First-principles data

compound & case & functional & remark & result \\
\hline
electron attachment to an isolated Rh(NH$_{2}$)$_{2}$ molecule with dissociation into neutral Rh(NH$_{2}$) and the NH$_{2}$⁻ anion & - & PBE0-D3(BJ)//ωB97X-D3(BJ) & not checked against measurements & thermochemical threshold energy at 0 K 2.29 eV \\
Zn in place of one Al atom 5.3 Å below the Al-terminated Al3Ta(110) surface & - & r2SCAN+rVV10 on rescaled rev-vdW-DF2 geometries & the same calculation in rev-vdW-DF2 missed its lab check on pure metals & substitution energy (Zn taken from solid Zn, Al returned to solid Al) 0.46 eV \\
amorphous multicomponent oxide with In, Ga and Zn cations in a mole ratio of 5:1:6 & hydroxyl's H at an O vacancy holding two H (charge +2) & HSE06 on r2SCAN geometries & such values missed their lab check, which had only other elements; a learned potential made the glass; some sites include a lasting rearrangement of the glass & size of the quadrupole coupling C_Q of ²H (mean over 4 sites) 0.155 MHz; size of the quadrupole coupling C_Q of ²H (lowest of 4 sites) 0.112 MHz; size of the quadrupole coupling C_Q of ²H (highest of 4 sites) 0.180 MHz; scatter (1σ) of the size of the quadrupole coupling C_Q of ²H (over 4 sites) 0.030 MHz \\
unsupported 6-cation-layer Hf$_{0.5}$Zr$_{0.5}$O$_{2}$ (100) slab cleaved from the centrosymmetric orthorhombic Pbcn phase & indices based on a 4.9 × 5.7 × 5.2 Å unit cell, layered Hf/Zr ordering, 1 adsorbed H$_{2}$O per face, 30 Å² surface cell & r2SCAN+rVV10 & the same calculation in HSE06 missed its lab check; sensitive to the arrangement of H; the k-mesh can miss a band edge & ionisation energy (from the bulk band edge, mean of both faces) 7.17 eV \\
low-density a-InGaZnO$_{4}$ model with ρ = 5.24 g·cm⁻³ & O atom (bonded to 2 In, 1 Ga and 1 Zn at 1.98 to 2.13 Å), non-defective cell, melt-quench realization 2 & LAK on r2SCAN geometries & such values missed their lab check; a learned potential made the glass & quadrupole coupling C_Q of ¹⁷O -2.23 MHz \\
one Fe atom on free-standing graphene with a divacancy rebuilt as three pentagons and three heptagons & - & RPBE on r2SCAN+rVV10 geometries & not checked against measurements; assumes that the spin changes freely & barrier to pass through the sheet from where it lands 2.19 eV \\
amorphous WO$_{3}$ with an OH density of 4.1 nm⁻², as a model of native W oxide & reaction O-H* + MoOCl4 → O-MoOCl3* + HCl, 1.46 nm² supercell, gas pressure 10 Pa & transition-state theory on rev-vdW-DF2//r2SCAN+rVV10 & this method missed its lab check on sticking probabilities; a lower path may exist; one patch of a glass that a learned potential made; the saddle may be that of another motion & log10 of the net rate per site in s⁻¹, ignoring competing reactions (150 °C) 0.5; log10 of the net rate per site in s⁻¹, ignoring competing reactions (250 °C) 0.4; log10 of the net rate per site in s⁻¹, ignoring competing reactions (350 °C) 0.4; log10 of the net rate per site in s⁻¹, ignoring competing reactions (450 °C) 0.4 \\
(100) face of β-ZrF$_{4}$ & reaction Zr* + F* + Sn(acac)2(g) → Zr(acac)* + SnF(acac)(g) at a top Zr atom (originally bonded to 6 F), simulation cell with a 1.54 nm² cross-section parallel to the surface & ωB97M-V//r2SCAN+rVV10 & not checked against measurements & reaction energy of the ligand's uptake -1.33 eV \\
Ge(111), with one Cl on each top Ge atom & etch step (*Ge)2GeCl2 + HCl(g) → (*Ge)GeCl3 + *GeH (HCl breaking the Ge-Ge back bond; once the site has reacted with 1 HCl), 1.25 nm² cell & RPBE//r2SCAN+rVV10 & not checked against measurements; includes the strain of a crowded layer; other bonds change too; the product isn't quite the equation's & reaction energy (from the separated reactants to the product) -0.55 eV \\
single Na atom on unsupported 1H-phase MoSe$_{2}$ monolayer with one substitutional O at an upper-face Se site & as adsorbed, bottom-side approach & r2SCAN+rVV10 & the spin state depends on the k-mesh & Hirshfeld moment of Na 0.00 μB; net spin moment 1 μB \\
single Ta atom on S-deficient freestanding monolayer 1T-HfS$_{2}$, one S atom removed from the top surface & - & r2SCAN+rVV10 & not checked against measurements & barrier to pass through the sheet from where it lands (from above) 2.35 eV; barrier to pass through the sheet from where it lands (from below) 2.79 eV \\
ferroelectric orthorhombic (Pca2_1) Hf$_{0.5}$Zr$_{0.5}$O$_{2}$(001) sandwiched between short-circuited Si-terminated CoSi$_{2}$(001) electrodes & 12 cation planes thick, ordered alloy, fluorite-type CoSi2 strained to fit the film, abrupt single-domain model, polarization counted from cubic fluorite, planes counted from the interface that the polarization points away from & r2SCAN+rVV10 & not checked against measurements; the electrode is strained by up to 5.1% & mean cation Bader charge in cation plane 1 2.59 e; mean cation Bader charge in cation plane 2 2.67 e; mean cation Bader charge in cation plane 3 2.67 e; mean cation Bader charge in cation plane 4 2.67 e; mean cation Bader charge in cation plane 5 2.67 e; mean cation Bader charge in cation plane 6 2.67 e \\
hydroxylated wurtzite ZnO(0001) surface with 5.6 OH per nm² in bridge sites & C atom (in C6H18HfN3; bonded to 3 H and N; one of 6 alike) of the adsorbed product of the step O-H* + Hf(NMe2)4 → O-Hf(NMe2)3* + HNMe2, areal coverage of 0.92 per square nanometer & PBEsol ΔSCF on r2SCAN+rVV10 geometries & not checked against measurements; the slab has an unscreened polarization field; the product may have lower forms & core-level C 1s binding-energy shift (relative to C bonded to 3 H and N in gaseous Hf(NMe2)4) -1.89 eV \\
an isolated pair of neutral N and Zn atoms & lowest electronic state found & scalar-relativistic r2SCAN & - & highest occupied orbital energy (0.4 Å apart) -7.05 eV; highest occupied orbital energy (0.45 Å apart) -6.71 eV; highest occupied orbital energy (0.5 Å apart) -6.73 eV; highest occupied orbital energy (0.6 Å apart) -6.84 eV; highest occupied orbital energy (0.7 Å apart) -6.43 eV; highest occupied orbital energy (0.8 Å apart) -6.43 eV \\
SiO$_{2}$(101) (α-cristobalite, single SiOH: 4.9 nm⁻²) & Zr atom (in C12H34N4Zr; bonded to 4 N, and to O of the surface) of reacted Zr(NEtMe)4 (turned into C12H34N4Zr (with H2 from the slab, on O)), areal coverage of 0.61 per square nanometer & HSE06 ΔSCF on r2SCAN+rVV10 geometries & not checked against measurements; other products may be lower; less sure for a transition metal in a compound & core-level Zr 3d5/2 binding-energy shift (relative to Zr bonded to 4 N in gaseous Zr(NEtMe)4) 1.77 eV \\
In-doped wurtzite GaN with In on 4.17% of cation sites & fully relaxed, single Ga$_{46}$In$_{2}$N$_{48}$ SQS & DFT-PBEsol & the same calculation in r2SCAN+rVV10 missed its lab check & optical permittivity perpendicular to c 5.94; optical permittivity along c 6.14 \\